{"formula": "InBr (indium(I) bromide)", "sg": "Cmcm, No. 63", "xc": "a calculation of masses (PBEsol's bands fitted to HSE06's, with spin-orbit coupling)", "conduction-band DOS effective mass from HSE06 [m_0]": 0.38, "smallest principal electron effective mass (HSE06) [m_0]": 0.14, "minimum vertical separation between the two lowest conduction bands near the CBM (HSE06) [eV]": 1.36, "assured electron density-of-states effective mass (HSE06) [m_0]": 0.38, "limited density-of-states mass m_d for electrons with the HSE06 hybrid functional [m_0]": 0.38}